When Na substituting for Ta (site 1 of 3) in HfZr2Ta3N6 (P3m1) (1 in 12) is calculated with HISS, the DOS within ~0.4 eV of EF is 0.188 states/eV per atom.